Calculated properties

We ran r2SCAN+rVV10 with HSE06 band edges on As_S in palladium thiophosphate (Pd3P2S8) [P-3m1, No. 164] (Wyckoff site 6i, x = 0.18, y = 0.82, z = 0.19) and found that its luminescence band width at 300 K for capture of an electron by the defect with charge 0 is 0.32 eV. When the (101) surface of HoPtAl [Pnma] (ending in HoPt over Ho) is calculated with r2SCAN meta-GGA, the change in distance of the outermost Pt atoms from the slab midplane on relaxation is -0.27 Å and the change in distance of the outermost Ho atoms from the slab midplane on relaxation is -0.08 Å. When Al on Mg's site next to N on O's site in MgO [Fm-3m] is calculated with HSE06 hybrid DFT (remark: Al_Mg–N_O(+4) may not be converged), the (4+/2+) charge transition level above the VBM is 0.15 eV and the (4+/2+) charge transition level below the CBM is 6.39 eV. We ran r2SCAN+rVV10 with HSE06 band edges on Se_i in InAsSe3 [C2/m, No. 12] (at the allowed chemical potentials that minimize its formation energy) (remark: further charges may be stable) and found that its midgap formation energy is -0.03 eV. We ran r2SCAN+rVV10 on PaHCl2 [R3m, No. 160] and found that its site-projected magnetic moment of Pa is 1.16 μB and its site-projected magnetic moment of H is 0.04 μB. When V_O in Li4Ca(BO3)2 [Pnnm, No. 58] (4g site at (0.07, 0.65, 0)) is calculated with DD-RSH-CAM (remark: further charges may be stable), the (2+/+) charge transition level above the VBM is 5.00 eV, the (2+/+) charge transition level below the CBM is 4.27 eV, the (+/0) charge transition level above the VBM is 5.27 eV and the (+/0) charge transition level below the CBM is 4.01 eV. When Cd_Ag in delafossite AgRhO2 [R-3m, No. 166] (at the allowed chemical potentials that minimize its formation energy) is calculated with r2SCAN with HSE06 band edges (remark: further charges may be stable), the midgap formation energy is 1.26 eV. When La on Sr's site in Sr2MgBiSb [Cmc21] (site 4a at 0 0.03 0, in the growth that favours it most) is calculated with r2SCAN+rVV10 with HSE06 band edges, the defect formation energy ΔHD,q (q = +1, EF = EV) is -0.40 eV and the defect formation energy ΔHD,q (q = 0, EF = EV) is 0.76 eV.